- BaIrAs2 (space group Cmcm): r²SCAN+D3(BJ)-ATM+SOC electronic density of states near the Fermi level (within about 0.2 eV) 0.378 states/eV per atom